DFT results

thallium copper sulfide (TlCu3S2) (space group C2/m, monoclinic); DFT (r2SCAN); density: 7.07 g/cc; formation energy with respect to competing phases: 2 meV atom⁻¹; cohesive energy Ec: 3.57 eV/atom
thallium gold indium selenide (Tl2AuInSe4) (space group I4/mcm, tetragonal); r²SCAN+rVV10; density: 7.86 g/cc; formation energy with respect to competing phases: 26 meV atom⁻¹; cohesive energy Ec: 3.18 eV/atom
CdMn2SnS4 (space group Cmmm); DFT (r2SCAN); calculated bandgap: 0.33 eV
chromium(II,III) oxide (space group Immm, orthorhombic); r²SCAN+U; net spin moment: 0.00 μB/atom